Calculated properties

Crystal & Case & Theory & Remark & Initial-state ΔBE(O 1s) vs. the O mean in the defect-free film [eV] & Initial-state chemical shift of the O 1s XPS binding energy from the same atom's defect-free value [eV] \\
\hline
amorphous InGaZnO4 & O atom (bonded to 2 In and 1 Zn; 2.97 Å from the defect) at interstitial H (charge -1; as H on metal; nearest metals Zn at 1.6 Å, In at 1.9 Å, Zn at 2.6 Å, Ga at 3.0 Å and In at 3.3 Å) & r2SCAN meta-GGA & not checked against measurements; a learned potential made the glass; usually not the lowest form at this charge; without the cell's charged background, about 0.2 eV higher per unit of positive charge; with the core hole its sign may differ & -0.73 & -0.10 \\